Crystal; Symmetry; System; Theory; Remark; Result
Ag2Cu5; No. 166; -; EAM (force field); -; lowest optical-branch frequency at the BZ center (negative for an imaginary mode) 41.08 1/cm
C5H5NTe3; No. 2; -; rVV10; -; lowest optical-branch frequency at the BZ center (negative for an imaginary mode) 22.25 1/cm
LaMnCoP2; No. 22; -; MACE-MPA-0 (machine-learned potential); -; lowest optical-branch frequency at the BZ center (negative for an imaginary mode) 79.11 1/cm
UReB3; P63/mmc; +1.6% uniaxial strain along [11-20]; GGA-PBEsol; -; lowest optical-branch frequency at the BZ center (negative for an imaginary mode) 122.9 1/cm
MnRhNiIn; No. 47; -; SevenNet-0 (machine-learned potential); -; lowest optical-branch frequency at the BZ center (negative for an imaginary mode) 80.73 1/cm
Na2NiCuAs2; No. 187; -; MACE-MPA-0 (machine-learned potential); -; lowest optical-branch frequency at the BZ center (negative for an imaginary mode) 40.45 1/cm
Ca3NiN3; No. 63; -; SevenNet-l3i5 (machine-learned potential); -; lowest optical-branch frequency at the BZ center (negative for an imaginary mode) 102.5 1/cm
VNi2Al; No. 123; -1% biaxial strain in the (001) plane; GGA-PBEsol; -; lowest optical-branch frequency at the BZ center (negative for an imaginary mode) 166.0 1/cm
RbLiPb2S3; Cm; -; r²SCAN; doubtful: it relaxed to a cell whose proportions differ from the given one's by over 8%; "lowest optical-branch frequency at the BZ center (negative for an imaginary mode) 40.89 1/cm; average electronic part of the relative permittivity 5.673; polarization-averaged long-wavelength refractive index 2.382"
Au2NiSn; No. 123; -; HSE12s; -; lowest optical-branch frequency at the BZ center (negative for an imaginary mode) 46.27 1/cm
MnCo2Pd9; No. 123; -; GGA-PBEsol; -; lowest optical-branch frequency at the BZ center (negative for an imaginary mode) 80.83 1/cm
Zr3Mn2Pd; No. 123; -; MACE-MPA-0 (machine-learned potential); -; lowest optical-branch frequency at the BZ center (negative for an imaginary mode) 60.06 1/cm
FePd2Co2Pt4; No. 8; -; PET-OMat-S (machine-learned potential); -; lowest optical-branch frequency at the BZ center (negative for an imaginary mode) 73.51 1/cm
Ag2ZnSiTe4; No. 121; -; MACE-MPA-0 (machine-learned potential); -; lowest optical-branch frequency at the BZ center (negative for an imaginary mode) 37.59 1/cm
VNi; No. 123; -; GGA-PBEsol; -; lowest optical-branch frequency at the BZ center (negative for an imaginary mode) 206.6 1/cm
Sc2Al3InN6; No. 1; -; PET-OMAD-S (machine-learned potential); -; lowest optical-branch frequency at the BZ center (negative for an imaginary mode) 130.5 1/cm
CdAlBr5; No. 71; -; optB88-vdW; -; lowest optical-branch frequency at the BZ center (negative for an imaginary mode) -57.29 1/cm
Ag2Sn3PbAs6; P1; -; MACE-MPA-0 (machine-learned potential); -; lowest optical-branch frequency at the BZ center (negative for an imaginary mode) 30.08 1/cm
La2Ir4GeSn3; No. 115; -; PET-MAD-S 1.6 (machine-learned potential); -; lowest optical-branch frequency at the BZ center (negative for an imaginary mode) 29.88 1/cm
MgInFeCl6; No. 149; -; MACE-MPA-0 (machine-learned potential); -; lowest optical-branch frequency at the BZ center (negative for an imaginary mode) 47.13 1/cm
Sr3Ca3Zn2; No. 10; -; PET-OMat-S (machine-learned potential); -; lowest optical-branch frequency at the BZ center (negative for an imaginary mode) 52.48 1/cm
Ta2MnIn; No. 123; -; PET-OMat-S (machine-learned potential); -; lowest optical-branch frequency at the BZ center (negative for an imaginary mode) 68.94 1/cm
C8H18N2O4; No. 12; at 1.5 GPa; r2SCAN+D3(BJ); -; lowest optical-branch frequency at the BZ center (negative for an imaginary mode) -73.59 1/cm
AgNi; No. 123; -; SevenNet-l3i5 (machine-learned potential); -; lowest optical-branch frequency at the BZ center (negative for an imaginary mode) 165.6 1/cm
TaMoFe4; No. 164; -; MACE-MPA-0 (machine-learned potential); -; lowest optical-branch frequency at the BZ center (negative for an imaginary mode) 80.97 1/cm
HfOs4Zn2Ge; P4/mmm; -; GGA-PBEsol; -; lowest optical-branch frequency at the BZ center (negative for an imaginary mode) 66.11 1/cm
Pd3AgCu2Au2; No. 160; -; SevenNet-0 (machine-learned potential); -; lowest optical-branch frequency at the BZ center (negative for an imaginary mode) 46.99 1/cm
SrPtCd6; No. 123; -; MACE-MPA-0 (machine-learned potential); -; lowest optical-branch frequency at the BZ center (negative for an imaginary mode) 37.79 1/cm
HgB4O7; No. 63; -; r²SCAN; -; lowest optical-branch frequency at the BZ center (negative for an imaginary mode) 79.72 1/cm
SrGa2PtO6; R-3; -; MACE-MPA-0 (machine-learned potential); -; lowest optical-branch frequency at the BZ center (negative for an imaginary mode) 93.39 1/cm
NiAu4; No. 139; -; EAM (force field); -; lowest optical-branch frequency at the BZ center (negative for an imaginary mode) 52.93 1/cm
TiLiAu; No. 107; -; SevenNet-0 (machine-learned potential); not the ground state; lowest optical-branch frequency at the BZ center (negative for an imaginary mode) 153.1 1/cm